Simulation summary

r2SCAN gives Sr2AuAs [Fm-3m] a V/N of 27.5 Å3/atom.
PBEsol gives Ca2RuRhGe2 [P-4m2] (remark: without LO-TO splitting) an ω_max(Γ) of 258 cm^-1.
GAM gives NbAl5 [Cm] a V/N of 15.8 Å3/atom.
HSE06 gives YNbSi [P4/nmm] (remark: doubtful: it includes the strain energy of another functional's geometry) an E_f of -0.74 eV per atom.